DFT results

Crystal & Space group & Case & Method & Remark & Result & observed \\
\hline
orthorhombic Ir₂PtNi & Pmm2 & - & DFT-HSE06 & - & density of states N(E) averaged over approximately EF ± 0.2 eV 0.807 states/eV per atom; Fermi velocity averaged over the Fermi surface 4.441 10⁵ m/s & - \\
KLaCl4 & P4/mmm & - & RS-DDH & - & calculated bandgap energy 6.75 eV & - \\
hexagonal AgZn₅ & P6̄2m & - & DFT-HSE06 & - & ΔEf -0.05 eV/atom & - \\
NiNb2Se6 & C2/m & - & DFT-r2SCAN & doubtful: it includes the strain energy of another functional's geometry & ΔEf -0.78 eV/atom & - \\
ReO3-type WO₃ & - & shear strain of +4.5% between the [110] and [001] directions & DFT-r2SCAN & - & total energy per atom referenced to zero strain 6.423 meV per atom; shear stress 3.317 GPa & - \\
CsBrF2 & P63/mmc & - & DFT-r2SCAN & - & calculated minimum direct energy gap 3.638 eV & - \\
α-PbO2-type TiO₂ & - & - & DFT-PBEsol & - & elastic Debye temperature θD 694.0 K & TiO2 (rutile, P42/mnm): Debye temperature = 780.1 K (298 K, from elastic constants, Hill average of single-crystal elastic constants, ultrasonic pulse) \\
Mg7In & P-6m2 & - & LAK & - & cell volume per atom 22.5 Å³/atom & - \\
kotulskite (PdTe) & P63/mmc & +3.38% shear strain between [1-100] and [0001] & DFT-PBEsol & - & density of states N(E) averaged over approximately EF ± 0.2 eV 0.490 states/eV per atom; Fermi velocity averaged over the Fermi surface 6.008 10⁵ m/s; total energy per atom referenced to zero strain 1.545 meV per atom; shear stress 0.706 GPa & - \\
tetragonal Pt₄NiCuGa₂ & P4/mmm & - & DFT-r2SCAN & - & ΔEf -0.44 eV/atom & - \\
Sc2Ge2O7 & C2/m & at 9 GPa & DFT-r2SCAN & doubtful & electron effective mass m* 2.37 m_0 & - \\
orthorhombic C₁₀H₄F₂O₂Te & Pnma & - & DSH & - & calculated minimum direct energy gap 5.271 eV & - \\
orthorhombic Hg₄ZnSe₄Te & Imm2 & - & Stillinger-Weber (force field) & - & cell volume per atom 28.1 Å³/atom & - \\
Ti3Co2Au3 & P-62m & at 4 GPa & DFT-PBEsol & - & cell volume per atom 14.3 Å³/atom & - \\
tetragonal Ir₂Al₃ & I4/mmm & - & DFT-PBEsol & - & density of states N(E) averaged over approximately EF ± 0.2 eV 0.605 states/eV per atom & - \\
rhombohedral Mg₂YBiO₆ & R3 & - & DFT-PBEsol & - & cell volume per atom 12.2 Å³/atom & - \\
orthorhombic WIr & Cmmm & shear strain of +4.5% between the [001] and [100] directions & DFT-r2SCAN & - & density of states N(E) averaged over approximately EF ± 0.2 eV 0.697 states/eV per atom; Fermi velocity averaged over the Fermi surface 4.121 10⁵ m/s; total energy per atom referenced to zero strain 16.87 meV per atom; shear stress 7.899 GPa & - \\
hexagonal TaWSi & P6̄2m & - & DFT-r2SCAN & - & density ρ 14.21 g/cm³; nearest-neighbor distance averaged over all atoms 2.560 Å; a-axis length 6.922 Å; c 3.318 Å; average distance from the W site to its 4 nearest neighbors 2.523 Å & - \\
tetragonal CrSi₂ & P4/mmm & - & RPA@PBEsol & not the ground state; doubtful: it includes the strain energy of another functional's geometry & ΔEf -0.06 eV/atom & CrSi2 (P6222): formation enthalpy = -23.1 kcal/mol, or -0.334 eV/atom (298 K) \\
cubic Rb₂LiNiF₆ & Fm3̄m & FM state & PBEsol+SOC & - & density of states N(E) averaged over approximately EF ± 0.4 eV 0.284 states/eV per atom; largest atomic spin magnetic moment 0.796 μB; largest orbital moment magnitude on any atom 0.055 μB & - \\
hexagonal La₂YScO₆ & P6̄m2 & uniaxial strain ∥ [0001]: -3% & mTASK & - & calculated bandgap energy 3.31 eV & - \\
tetragonal Co₂Pd₂Ni & I4mm & - & EAM (force field) & - & Voigt–Reuss–Hill shear modulus 54.84 GPa; Hill Young's modulus EH 148.8 GPa; single-crystal elastic constant C11 262.9 GPa; single-crystal elastic constant C12 109.3 GPa; single-crystal elastic constant C13 156.5 GPa; single-crystal elastic constant C33 190.8 GPa & - \\
tetragonal CaRu₂BGe₂ & P4/mmm & - & HSEsol & - & calculated bandgap energy 0.00 eV & - \\
tetragonal CaTaN₂ & I4₁/amd & - & DFT-r2SCAN & - & cell volume per atom 11.9 Å³/atom & - \\